First-principles data

According to LAK on r2SCAN geometries, cubic SrTiO3 (Pm-3m) with Sb on 6.25% of the Ti sites (1.0×10²¹ cm⁻³) (periodic array of neutral dopants, at the undoped r2SCAN lattice, no spin-orbit coupling) (remark: the same calculation in HSE06 missed its lab check; forms that distort the whole host were lower) has a computed change in the band gap (undoped host with as many electrons in jellium) of 0.090 eV, an optical effective mass (undoped host with as many electrons in jellium) of 0.772 m_e and a unscreened plasma energy (undoped host with as many electrons in jellium) of 1.37 eV.
At the TASK on r2SCAN geometries level, diamond-cubic Si (Fd-3m) with 3.12% of its atoms replaced by Be (1.5×10²¹ cm⁻³) (periodic dopants in charge state q = 0, undoped lattice parameters from r2SCAN, w/o SOC) (remark: the same calculation in HSE06 missed its lab check) shows a computed change in the band gap (undoped host with as many holes in jellium) of 0.068 eV, an optical effective mass (undoped host with as many holes in jellium) of 0.405 m_e and a unscreened plasma energy (undoped host with as many holes in jellium) of 3.25 eV.
At the LAK on r2SCAN geometries level, Mg-doped SiGe (F-43m, 6.25% of Ge sites substituted, 1.5×10²¹ cm⁻³) (ordered alloy, periodic dopants in charge state q = 0, undoped lattice parameters from r2SCAN, w/o SOC) (remark: the same calculation in HSE06 missed its lab check) shows a computed change in the band gap (undoped host with as many holes in jellium) of 0.059 eV, an optical effective mass (undoped host with as many holes in jellium) of 0.410 m_e and a unscreened plasma energy (undoped host with as many holes in jellium) of 3.14 eV.
At the r2SCAN on r2SCAN+rVV10 geometries level, 2H-MoSe2 (P63/mmc) with Hf on 4.17% of the Mo sites (6.7×10²⁰ cm⁻³) (bulk layered crystal, periodic array of neutral dopants, at the undoped r2SCAN+rVV10 lattice, no spin-orbit coupling) (remark: the same calculation in HSE06 missed its lab check) shows a computed change in the band gap (undoped host with as many holes in jellium) of 0.014 eV.
At the LAK on r2SCAN geometries level, InAlP2 (P-4m2) with Si on 12.5% of the In sites (1.4×10²¹ cm⁻³) (ordered alloy, periodic array of neutral dopants, at the undoped r2SCAN lattice, no spin-orbit coupling) (remark: the same calculation in HSE06 missed its lab check) shows a computed change in the band gap (undoped host with as many electrons in jellium) of 0.000 eV.
According to HSE06 on r2SCAN geometries, F-43m GaP containing 7.7×10²⁰ cm⁻³ of Te_P defects (3.12% of P sites) (periodic dopants in charge state q = 0, undoped lattice parameters from r2SCAN, w/o SOC) (remark: this method missed its lab check) has a computed change in the band gap (undoped host with as many electrons in jellium) of -0.030 eV.
According to HSE06 on r2SCAN geometries, ZnTe (F-43m) with Br on 3.12% of the Te sites (5.6×10²⁰ cm⁻³) (periodic array of neutral dopants, at the undoped r2SCAN+rVV10 lattice, no spin-orbit coupling) (remark: this method missed its lab check) has a computed change in the band gap (undoped host with as many electrons in jellium) of -0.017 eV.
At the TASK on r2SCAN geometries level, Nb-doped InGaZnO4 (R3m, 4% of Ga sites, 4.9×10²⁰ cm⁻³) (non-SOC calculation, crystal with distinct Ga and Zn layers, ordered array of charge-neutral dopants, local symmetry C_s, undoped lattice constants from r2SCAN) (remark: the same calculation in HSE06 missed its lab check) shows a computed change in the band gap (undoped host with as many electrons in jellium) of -0.027 eV, a rise of the absorption edge (undoped host with as many electrons in jellium) of 1.041 eV, an optical effective mass (undoped host with as many electrons in jellium) of 0.417 m_e and a unscreened plasma energy (undoped host with as many electrons in jellium) of 1.80 eV.
At the LAK on r2SCAN geometries level, heavily doped InGaZnO4 (R3m) in which 1.4×10²¹ cerium atoms per cm³ replace 11.1% of the zinc atoms (layered Ga/Zn ordering, periodically repeated neutral impurities, r2SCAN lattice of the pure host crystal, spin-orbit coupling not included) (remark: the same calculation in HSE06 missed its lab check) shows a computed change in the band gap (undoped host with as many electrons in jellium) of 0.017 eV, a rise of the absorption edge (undoped host with as many electrons in jellium) of 1.343 eV, an optical effective mass (undoped host with as many electrons in jellium) of 0.465 m_e and a unscreened plasma energy (undoped host with as many electrons in jellium) of 2.01 eV.
At the TASK on r2SCAN geometries level, GaAs (F-43m) with Hg on 1.56% of the Ga sites (3.4×10²⁰ cm⁻³) (periodic array of neutral dopants, at the undoped r2SCAN lattice, no spin-orbit coupling) (remark: the same calculation in HSE06 missed its lab check) shows a computed change in the band gap (undoped host with as many holes in jellium) of 0.004 eV, a rise of the absorption edge (undoped host with as many holes in jellium) of 0.288 eV, an optical effective mass (undoped host with as many holes in jellium) of 0.385 m_e and a unscreened plasma energy (undoped host with as many holes in jellium) of 1.11 eV.
At the r²SCAN level, Si3Ge (P-4m2) with Sb on 1.04% of the Si sites (3.8×10²⁰ cm⁻³) (ordered alloy, periodic array of neutral dopants, site beside 2 Si and 2 Ge, at the undoped r2SCAN lattice, site symmetry mm2, no spin-orbit coupling) (remark: the same calculation in HSE06 missed its lab check; another form is close in energy, and other methods may prefer it) shows a computed change in the band gap (undoped host with as many electrons in jellium) of 0.000 eV.
According to TASK on r2SCAN geometries, F-43m AlSb containing 2.7×10²⁰ cm⁻³ of Zn_Al defects (1.56% of Al sites) (ordered doping with neutral centers, lattice parameters constrained to undoped r2SCAN+rVV10 values, excluding spin-orbit coupling) (remark: the same calculation in HSE06 missed its lab check) has a computed change in the band gap (undoped host with as many holes in jellium) of 0.010 eV, an optical effective mass (undoped host with as many holes in jellium) of 0.395 m_e and a unscreened plasma energy (undoped host with as many holes in jellium) of 0.967 eV.
At the LAK on r2SCAN geometries level, anatase TiO2 (I41/amd) with Cl at 0.781% of the O positions and a dopant density of 4.6 × 10²⁰ /cm³ (periodic array of neutral dopants, undoped r2SCAN lattice, site symmetry m, no SOC) (remark: the same calculation in HSE06 missed its lab check; another form is close in energy, and other methods may prefer it) shows a computed change in the band gap (undoped host with as many electrons in jellium) of 0.021 eV, an optical effective mass (undoped host with as many electrons in jellium) of 0.802 m_e and a unscreened plasma energy (undoped host with as many electrons in jellium) of 0.886 eV.
According to LAK on r2SCAN geometries, InAlP2 (P-4m2) with 1.56% Te substitution for P (3.4×10²⁰ cm⁻³) (ordered alloy, periodic dopants in charge state q = 0, undoped lattice parameters from r2SCAN, w/o SOC) (remark: the same calculation in HSE06 missed its lab check) has a computed change in the band gap (undoped host with as many electrons in jellium) of 0.001 eV.
At the LAK on r2SCAN+rVV10 geometries level, HfS2, P-3m1 phase, with 2.08% of S replaced by Br (6.2 × 10^20 cm^-3) (layered bulk, neutral dopants in a periodic supercell, undoped r2SCAN+rVV10 lattice parameters, without SOC) (remark: the same calculation in HSE06 missed its lab check) shows a computed change in the band gap (undoped host with as many electrons in jellium) of 0.013 eV, an optical effective mass (undoped host with as many electrons in jellium) of 0.730 m_e and a unscreened plasma energy (undoped host with as many electrons in jellium) of 1.08 eV.
According to HSE06 on r2SCAN geometries, heavily Cd-doped Si3Ge (P-4m2) with 2.08% substitution on the Si sublattice (7.5×10²⁰ cm⁻³) (ordered-alloy crystal, periodically repeated neutral dopant, C2v site next to 2 Si and 2 Ge, fixed undoped r2SCAN cell, no spin–orbit coupling) (remark: this method missed its lab check; another form is close in energy, and other methods may prefer it) has a computed change in the band gap (undoped host with as many holes in jellium) of -0.019 eV, an optical effective mass (undoped host with as many holes in jellium) of 0.371 m_e and a unscreened plasma energy (undoped host with as many holes in jellium) of 2.37 eV.
At the LAK on r2SCAN+rVV10 geometries level, γ-InSe (R3m) with Zn on 2% of the In sites (3.4×10²⁰ cm⁻³) (bulk layered crystal, periodic array of neutral dopants, site beside 3 Se and 1 In (in its layer's lower half, along z), at the undoped r2SCAN+rVV10 lattice, site symmetry 3m, no spin-orbit coupling) (remark: the same calculation in HSE06 missed its lab check; another form is close in energy, and other methods may prefer it) shows a computed change in the band gap (undoped host with as many holes in jellium) of 0.009 eV, a rise of the absorption edge (undoped host with as many holes in jellium) of 0.468 eV, an optical effective mass (undoped host with as many holes in jellium) of 0.505 m_e and a unscreened plasma energy (undoped host with as many holes in jellium) of 0.963 eV.
At the r²SCAN level, heavily doped InGaZnO4 (R3m) in which 1.4×10²¹ rhenium atoms per cm³ replace 11.1% of the indium atoms (layered Ga/Zn ordering, periodically repeated neutral impurities, r2SCAN lattice of the pure host crystal, spin-orbit coupling not included) (remark: the same calculation in HSE06 missed its lab check) shows a computed change in the band gap (undoped host with as many electrons in jellium) of -0.002 eV, a rise of the absorption edge (undoped host with as many electrons in jellium) of 1.354 eV, an optical effective mass (undoped host with as many electrons in jellium) of 0.465 m_e and a unscreened plasma energy (undoped host with as many electrons in jellium) of 2.01 eV.
According to r²SCAN, F-43m AlP containing 7.6×10²⁰ cm⁻³ of Zn_Al defects (3.12% of Al sites) (periodic dopants in charge state q = 0, undoped lattice parameters from r2SCAN, w/o SOC) (remark: the same calculation in HSE06 missed its lab check) has a computed change in the band gap (undoped host with as many holes in jellium) of 0.027 eV, an optical effective mass (undoped host with as many holes in jellium) of 0.645 m_e and a unscreened plasma energy (undoped host with as many holes in jellium) of 1.27 eV.
According to HSE06 on r2SCAN geometries, V-substituted SiGe (F-43m, 3.12% V occupancy on the Si site, 7.3×10²⁰ cm⁻³) (ordered alloy, periodic dopants in charge state q = 0, undoped lattice parameters from r2SCAN, w/o SOC) (remark: this method missed its lab check) has a computed change in the band gap (undoped host with as many holes in jellium) of -0.006 eV, an optical effective mass (undoped host with as many holes in jellium) of 0.321 m_e and a unscreened plasma energy (undoped host with as many holes in jellium) of 1.77 eV.
According to r²SCAN, V-substituted SiGe (F-43m, 1.56% V occupancy on the Ge site, 3.7×10²⁰ cm⁻³) (ordered alloy, periodic dopants in charge state q = 0, undoped lattice parameters from r2SCAN, w/o SOC) (remark: the same calculation in HSE06 missed its lab check) has a computed change in the band gap (undoped host with as many holes in jellium) of 0.008 eV, an optical effective mass (undoped host with as many holes in jellium) of 0.299 m_e and a unscreened plasma energy (undoped host with as many holes in jellium) of 1.30 eV.
According to TASK on r2SCAN geometries, Zn2SnO4 (P4122) with 12.5% Ta substitution for Sn (1.5×10²¹ cm⁻³) (periodic dopants in charge state q = 0, undoped lattice parameters from r2SCAN, w/o SOC) (remark: the same calculation in HSE06 missed its lab check) has a computed change in the band gap (undoped host with as many electrons in jellium) of -0.055 eV, a rise of the absorption edge (undoped host with as many electrons in jellium) of 1.244 eV, an optical effective mass (undoped host with as many electrons in jellium) of 0.481 m_e and a unscreened plasma energy (undoped host with as many electrons in jellium) of 2.10 eV.
According to LAK on r2SCAN geometries, α-Ga2O3 (R-3c) with Sn/(Sn+Ga) = 3.12% (1.3×10²¹ cm⁻³) (periodic dopants in charge state q = 0, undoped lattice parameters from r2SCAN, w/o SOC) (remark: the same calculation in HSE06 missed its lab check) has a computed change in the band gap (undoped host with as many electrons in jellium) of -0.014 eV, an optical effective mass (undoped host with as many electrons in jellium) of 0.438 m_e and a unscreened plasma energy (undoped host with as many electrons in jellium) of 2.02 eV.
At the LAK on r2SCAN geometries level, tin-doped α-Ga2O3, R-3c, with Sn substituting for 1.56% of the Ga atoms (6.5×10²⁰ /cm³) (periodic dopants in charge state q = 0, undoped lattice parameters from r2SCAN, w/o SOC) (remark: the same calculation in HSE06 missed its lab check) shows a computed change in the band gap (undoped host with as many electrons in jellium) of -0.006 eV, an optical effective mass (undoped host with as many electrons in jellium) of 0.376 m_e and a unscreened plasma energy (undoped host with as many electrons in jellium) of 1.54 eV.